| Compound | Theory | Length of the breaking Ir-C bond in the transition state [Å] | Magnitude of the TS imaginary frequency with the slab atoms held fixed [1/cm] | Transition-state net Bader charge of the adsorbate [e] | ΔZPE‡ (forward) [eV] |
|---|---|---|---|---|---|
| IrH(CO)2* fragmentation step giving IrH(CO)* + CO* on an Ir(111) slab | rev-vdW-DF2 | 2.51 | 73 | -0.10 | -0.02 |